1. tetragonal BaS₃(100) on top of cubic GaAs(111)B: r²SCAN+rVV10 with HSE06 band edges valence offset (film less substrate) -1.28 eV, conduction offset (film less substrate) -0.129 eV
2. Fd-3m C(100) on Pbam PbZrO3(001): r²SCAN+rVV10 shortest distance across 1.44 Å
3. W(110)/Sc₂O₃(110) stack: r²SCAN+rVV10 (remark: this method failed a lab check: a work of adhesion's change between two substrates) work of separation 1.75 J/m², work of adhesion (at most twice the metal's surface energy) 1.75 J/m², contact angle 124 degrees
4. CuAu-I ordered InGaAs2 (P-4m2): r²SCAN+rVV10 density 5.50 g/cm³, energy above competing phases 23 meV/atom, cohesive energy 3.33 eV/atom